Simulation summary

Formula & Space group & System & Functional & Remark & Result \\
\hline
NaCu2VS4 & P-42m & +2.4% uniaxial strain along [110] & HSE06 hybrid DFT & - & lattice constant a 5.478 Å; unit cell dimension c 6.851 Å; ρ 2.661 g/cm³; mean nearest-neighbor separation 2.281 Å; shortest S nearest-neighbour distance 2.167 Å; first-shell S bond distance (max.) 2.323 Å \\
Ba2TlPCl2 & P-6m2 & +1.5% equibiaxial strain in (0001) & HSE06@PBE & - & calculated E_g^dir 1.189 eV \\
MoPd8 & I4/mmm & +0.75% equibiaxial strain in (001) & DFT (PBEsol) & doubtful: the average over energy may be far from the value at the Fermi level itself, and can even change the other way & average DOS within approximately ±0.2 eV of the Fermi level 0.877 states/eV per atom \\
Ti2Nb3Cu5 & P4/mmm & - & rVV10 & - & average DOS within approximately ±0.2 eV of the Fermi level 1.021 states/eV per atom \\
TiAl3N4 & Pm-3m & - & r2SCAN meta-GGA & - & reflectance at 589 nm 0.879 %; refractive index at 589 nm 1.181; optical extinction coefficient at a wavelength of 589 nm 0.095; refractive index at 193 nm 2.402; optical extinction coefficient at a wavelength of 193 nm 1.482 \\
Mg2SnO4 & C2/m & -0.75% strain applied along the [100] axis & r2SCAN meta-GGA & - & mean atomic volume 11 Å^3/atom \\
W2TiS5Te & Cm & - & r2SCAN+rVV10 & - & hole effective mass (harmonic mean over directions) 1.417 m0 \\
Ga4NP2As & Cm & -1.5% strain applied along the [001] axis & SOGGA & - & mean atomic volume 18 Å^3/atom \\